First-principles data

Calculations on a complex of a Mg-on-Ga substitution and a Li-on-Ga substitution (Mg_{Ga}–Li_{Ga}) in wurtzite GaN (N↑ − N↓ equivalent to 1 μB at q = 0 and 2 μB at q = -1, higher-lying local minimum at q = 0) with DD-r2SCAN (remark: may be a broken-symmetry spin state) yield an acceptor ionization energy (0/1−) of 0.65 eV and a (0/1−) level's depth below the conduction band minimum of 3.04 eV.
With HISS, we obtain for a complex of a F interstitial defect and substitutional Zn (Fᵢ–Zn_{Si}) in diamond cubic Si (net magnetization 1 μB (q = 0), 0 μB (q = -1)) (remark: from an extrapolated curve; such barriers missed their lab check, and real ones can be far lower) a classical electron-capture energy barrier from the crossing of the configuration-coordinate curves, initial charge 0 of 0.31 eV and a classical hole capture barrier at charge -1 from the configuration coordinate diagram of 0.34 eV.
Calculations on Ag on Sn's site in rutile SnO2 (P42/mnm) (net spin 2 μB at charge -1 and 1 μB at charge -2) with HISS (remark: such values missed their lab check) yield an optical ionization energy (vertical) for electron detrapping from charge -2 of 1.88 eV and a vertical transition energy for radiative hole capture, initial charge state -2 of 2.17 eV.
With HSE, we obtain for Si on Hf's site near the interface of HfO2/SiO2 on Si(001) (d = 1.9 Å on the amorphous HfO₂ side of interface 3 (second SiO₂/HfO₂ interface), coordinated by 6 O) (remark: one site in one model; shallow levels aren't counted) a charge state stable for all Fermi levels in the Si band gap of 0.00 e.
With r²SCAN, we obtain for an SnS-type monolayer of SnSiSeTe (Si and Se above, Sn and Te below) (relaxed from a polar start) (remark: not checked against measurements; another form is lower than the polar one) a calculated bandgap energy of 1.12 eV.
Calculations on an O atom (bonded to 2 Hf at 2.03 to 2.04 Å and 1 Zn at 2.07 Å; 2.4 Å from the defect's centre; 1.5 Å into the amorphous HfO2 from the interface) at an O vacancy with added NH (charge 0; 0.1 Å into the amorphous In3GaZn2O8 from the interface) in a stack of non-crystalline HfO₂ layer over a non-crystalline In₃GaZn₂O₈ underlayer with r2SCAN ΔSCF on HSE06 geometries (remark: atoms' shifts narrowly missed their lab check; one small model of the interface; a lower structure may be missing) yield an O 1s CLS vs. the same atom with the defect absent of -0.06 eV.
Calculations on an As interstitial defect (Asᵢ) in β-Ga₂O₃ (C2/m) (BTE-RTA, T = 300 K, q = +5, n_def = 1e20 cm⁻³, carrier-phonon scattering not included) with r2SCAN + T-matrix and Boltzmann transport (remark: this method missed its lab check on dopants that give free carriers; the defect's scattering is probably a little low) yield a phonon frequency f_50 at 50% of the accumulated κph of 1.6 THz and a mean free path below which phonons carry 50% of the heat of 130 nm.
Calculations on an O atom (neighbours Ga at 1.89 Å (which has 4 O), Ga at 1.90 Å (4 O), Ga at 1.99 Å (4 O), Zn at 2.48 Å (4 O); 2.62 Å from the defect) at an O vacancy (charge +2; the missing O was bonded to 1 Ga and 3 Zn; nearest metals Ga at 2.2 Å, Zn at 2.7 Å, Zn at 2.8 Å, Zn at 2.8 Å and Zn at 3.1 Å) in amorphous Ga-Zn-O with Ga:Zn = 1:1 (spectrum broadened by 1 eV, photon energies calibrated using the experimental ZnO peak) with LAK with a full core hole on r2SCAN geometries (remark: not checked against measurements; a learned potential made the glass; includes a lasting rearrangement of the glass) yield an O K-edge peak absorption cross section (single peak) of 1.61 Mb.
With HSE, we obtain for a Ni-on-Hf substitution (Ni_{Hf}) in zircon-type HfSiO₄ (net magnetization 3 μB (q = -1), 2 μB (q = -2)) (remark: a real capture probably passes through an excited state; such barriers missed their lab check, and real ones can be far lower) a classical hole capture barrier at charge -2 from the configuration coordinate diagram of 0.23 eV and a Marcus barrier for hole capture in charge state -2 of 0.13 eV.
With r²SCAN, we obtain for migration of the Ru vacancy in cubic RuAl (Pm3̄m) (matrix self-diffusion) (remark: not checked against measurements; activation energies built on it missed their lab check) a 3D migration barrier of 2.08 eV.
Calculations on a complex of a native O interstitial and a Zr-on-La substitution (Oᵢ–Zr_{La}) in hexagonal La₂O₃ (charge 0, spin 1/2, about Cs symmetry, nucleus: O with 1 Zr at 2.02 Å, 1 O at 2.12 Å and 2 La at 2.47 Å, part of the defect, 2.12 Å from the atom with the most spin) with DD-PBE0 on HSE06 geometries (remark: this charge is never the stable one) yield an isotropic part of the ¹⁷O hyperfine tensor of -77.0 MHz, an anisotropic part b of the ¹⁷O hyperfine interaction (A∥ = a_iso + 2b) of -72.1 MHz, a ¹⁷O quadrupole coupling constant of -7.77 MHz and a Voronoi spin population of the atom of 0.457 electrons.
With r2SCAN-D4//ωB97X-D3(BJ), we obtain for the reactant complex of the gas-phase oxidative addition Ir(hfac)(CO) + SiH2Cl2 → IrH(SiHCl2)(hfac)(CO) (singlet; hfac: hexafluoroacetylacetonate) (remark: not checked against measurements) a H − H(separated reactants) at 298 K of -134.0 kJ/mol.
Calculations on NH₃* + O* → NH₂* + OH* over the Mo/Si-terminated (110) face of tetragonal MoSi₂ with rev-vdW-DF2 (remark: not checked against measurements) yield a reaction energy with each species adsorbed separately of 0.46 eV.
Calculations on the band of the Hf-N stretch of N bonded to two C and Hf (one mode per cell) at the reacting site before the step N-Hf(NH2)(NEtMe)2* + NH3 → N-Hf(NH2)2(NEtMe)* + HNEtMe (earlier: Hf(NEtMe)4 binds at N-H and loses NEtMe as HNEtMe, then NH3 replaces the grafted group's NEtMe with NH2, releasing HNEtMe) on β-Si₃N₄(0001) with 6.0 NH₂/nm² and 6.0 NH/nm² (cell covering 1.5 square nanometres) with GGA-PBEsol (remark: not checked against measurements; less sure, as it couples to atoms that were held; rough, from few k-points) yield an IR intensity per cell summed over both in-plane directions of 17 km/mol.
Calculations on Ti occupying Al sites at the coincidence-lattice interface of RuAl(110) against Si-terminated SiC(111) of the 3C polytype (most compressed Al site substituted (one solute per 1.64 nm²), 13:20 commensurate cells, misorientation 16.1°, SiC strains 0.8% and -1.3%) with r²SCAN (remark: not checked against measurements; an idealized interface, with no sites tried inside the SiC; the host has moments that may be an artifact) yield an energy change on moving the solute from a substitutional site in bulk RuAl to the segregation site of 0.20 eV.
Calculations on an In atom (bonded to 5 O; to 6 O without the defect; 2.77 Å from the defect) at an O vacancy (charge 0; the missing O was bonded to 3 In and 1 Ga; nearest metals Ga at 1.8 Å, In at 2.0 Å, In at 2.0 Å, In at 2.8 Å and In at 3.6 Å) in amorphous In-Ga-O with In:Ga = 1:2 with HSE06 on r2SCAN geometries (remark: such values missed their lab check, which had only other elements; a learned potential made the glass) yield a ¹¹⁵In NMR quadrupolar coupling parameter C_Q of 278 MHz.
With HISS, we obtain for Sr on Hf's site in HfZrO4 (Pc) (net spin 1 μB at charge -1 and 0 μB at charge -2) (remark: one charge is never the lowest (negative U); such values missed their lab check) an E(q = -1, Req of q = -2) − E(q = -1, Req of q = -1) of 1.45 eV, an electron–phonon coupling strength (Huang–Rhys factor) in charge state -1, from the geometry of charge state -2 of 39, an accepting-mode phonon energy ħΩ for charge state -1, along the -1/-2 configuration coordinate of 33 meV, an E(q = -2, Req of q = -1) − E(q = -2, Req of q = -2) of 1.77 eV, an electron–phonon coupling strength (Huang–Rhys factor) in charge state -2, from the geometry of charge state -1 of 48 and an accepting-mode phonon energy ħΩ for charge state -2, along the -1/-2 configuration coordinate of 34 meV.
With collision-limit rate theory on PW6B95-D3(BJ)//ωB97X-D3(BJ), we obtain for the gas-phase ligand-exchange reaction Hf(N(CH₃)₂)4 + Al(CH₃)₃ → Hf(N(CH₃)₂)3(CH₃) + Al(N(CH₃)₂)(CH₃)₂ (remark: not checked against measurements; no saddle was found, and the real rate may be far lower; one step's saddle wasn't found in DFT; the pair may be trapped as a complex) a log10 of an upper limit on the rate constant (cm³ molecule⁻¹ s⁻¹) at 100 °C in the high-pressure limit of -10.3, a log10 of an upper limit on the rate constant (cm³ molecule⁻¹ s⁻¹) at 200 °C in the high-pressure limit of -10.1, a log10 of an upper limit on the rate constant (cm³ molecule⁻¹ s⁻¹) at 300 °C in the high-pressure limit of -9.9 and a log10 of an upper limit on the rate constant (cm³ molecule⁻¹ s⁻¹) at 400 °C in the high-pressure limit of -9.8.
With LAK on r2SCAN geometries, we obtain for a Zn atom (bonded to 4 O; 3.77 Å from the defect) at interstitial H (charge -1; as H on metal; nearest metals Zn at 1.6 Å, Zn at 1.8 Å, Zn at 3.0 Å, Zn at 3.0 Å and Zn at 3.2 Å) in amorphous Ga-Zn oxide (Ga:Zn = 1:5) (remark: such values missed their lab check; a learned potential made the glass; usually not the lowest form at this charge) a ⁶⁷Zn quadrupolar coupling constant C_Q of -16.7 MHz.
Calculations on Mo(CO)₆ on clean Si₀.₅Ge₀.₅(100)-p(2×2) with buckled dimers (undissociated, 0.82 molecules/nm²) with r2SCAN+rVV10 (remark: one random arrangement of the alloy; at best metastable, as a reacted form is lower in r2SCAN+rVV10) yield a total Bader charge summed over the adsorbate atoms, net of nuclear charge of -0.09 e and a VL shift upon adsorption of -0.11 eV.
Calculations on Pt on As's site in alpha-As2Te3 (C2/m) (on the 4i site with 6 Te neighbours at a mean 2.87 Å, with the pure elements as reservoirs) with rev-vdW-DF2 with HSE06 band edges (remark: not checked against measurements) yield an energy of defect formation with the Fermi level at the gap centre of -0.66 eV and a q minimizing the formation energy E_f(q) at EF = Eg/2 above the VBM of 1 e.
With HSE06 ΔSCF on r2SCAN+rVV10 geometries, we obtain for a surface Hf atom (bonded to 5 O, and to Cl of the adsorbate; 1.2 Å below the adsorbate-free surface's top heavy atom; one of 2 alike) beside reacted AlCl3 (split into AlCl2 (on Hf and O) and Cl (on Hf)) on bare monoclinic-phase HfO₂ (001) substrate (adsorption density 0.95 nm⁻²) (remark: its lab check passed, but had no case like this; the surface is metastable, as it has a lower form; other products may be lower; less sure for a transition metal in a compound) a Hf 4f7/2 core-level shift with respect to the substrate line of 0.10 eV.
With r²SCAN, we obtain for an O atom (bonded to 2 In and 2 Zn; 3.58 Å from the defect) at interstitial H (charge -1; as a hydroxyl; nearest metals Zn at 2.7 Å, In at 2.7 Å, Zn at 2.8 Å, Zn at 3.1 Å and Zn at 3.1 Å) in amorphous In-Zn-O with In:Zn = 1:2 (remark: such values missed their lab check; a learned potential made the glass; it may ionize in a larger cell; metals trap two of the electrons, and in HSE06 such forms are almost never as stable as charge +1; includes a lasting rearrangement of the glass) a ¹⁷O NMR quadrupolar coupling parameter C_Q of 3.37 MHz and a quadrupolar asymmetry of 0.63.
Calculations on a vanadium-on-Al substitution in zinc-blende AlAs (net magnetization 2 μB (q = 0), 3 μB (q = -1)) with HISS (remark: such values missed their lab check) yield a free-to-bound emission linewidth at 0 K (electron capture in charge state 0) of 0.17 eV and a full width at half maximum of the emission band at 0 K for hole capture at charge -1 of 0.17 eV.